{"compound": "tetragonal VCoGa₂", "space_group": "P4/mmm", "method": "r2SCAN+rVV10", "average DOS within approximately ±0.2 eV of the Fermi level [states/eV per atom]": 0.518, "mean carrier speed at the Fermi energy [10⁵ m/s]": 3.442}
{"compound": "tetragonal Cs₂CaCdP₂", "space_group": "P4̄m2", "method": "LDA", "calculated band gap [eV]": 0.87}
{"compound": "orthorhombic Zr₂RuSi₂", "space_group": "Immm", "method": "r²SCAN", "mass density [g/cm^3]": 6.747, "mean nearest-neighbour (NN) spacing [Å]": 2.561, "length of lattice vector a [Å]": 3.834, "lattice parameter b [Å]": 5.283, "unit cell dimension c [Å]": 8.255, "average of the 4 shortest interatomic distances from the Ru site [Å]": 2.394}
{"compound": "tetragonal CuGa₂PSe₂", "space_group": "I4̄m2", "method": "PET-OMat-S (machine-learned potential)", "C44 [GPa]": 44.51, "Poisson's ratio (Voigt–Reuss–Hill average)": 0.279, "longitudinal wave speed cL in a polycrystal [km s⁻¹]": 4.723, "aggregate shear-wave velocity VS [km s⁻¹]": 2.617, "Debye temperature from elastic constants [K]": 309.7}
{"compound": "monoclinic NaTlFe₂Se₄", "space_group": "C2", "method": "PBE0", "remark": "doubtful", "calculated Eg^dir [eV]": 2.449}
{"compound": "tetragonal Al₄NP₂As", "space_group": "P4̄m2", "method": "BEEF-vdW", "remark": "doubtful", "harmonic average of the effective mass of holes over crystal directions [m₀]": 0.330}
{"compound": "tetragonal Pd₂InHf", "space_group": "P4/mmm", "system": "using the Pd₂InAl cell parameters", "method": "MACE-MPA-0 (machine-learned potential)", "lowest q = 0 optical phonon frequency ν_opt (minus sign if imaginary) [cm⁻¹]": 106.1}
{"compound": "trigonal TiPtS₄", "space_group": "P3̄m1", "method": "optB88-vdW", "ΔEf [eV per atom]": -1.05}
{"compound": "rhombohedral Pb₄SnSTe₄", "space_group": "R3̄m", "method": "GGA-PBEsol", "lowest q = 0 optical phonon frequency ν_opt (minus sign if imaginary) [cm⁻¹]": 32.14}
{"compound": "monoclinic Ga₂In₂Te₅Se", "space_group": "Cm", "method": "rVV10", "volume [Å^3/atom]": 32.2}
{"compound": "rhombohedral SrAgZnGa", "space_group": "R3m", "method": "GGA-PBEsol", "average DOS within approximately ±0.2 eV of the Fermi level [states/eV per atom]": 0.499, "mean carrier speed at the Fermi energy [10⁵ m/s]": 5.679, "GH [GPa]": 21.82, "modulus of elasticity (Hill average) [GPa]": 56.69, "C11 [GPa]": 103.0, "C12 [GPa]": 37.17}
{"compound": "tetragonal LaCo₂Ga₂B", "space_group": "P4/mmm", "system": "shear strain of +1.12% between the [100] and [001] directions", "method": "GGA-PBEsol", "calculated band gap [eV]": 0.00}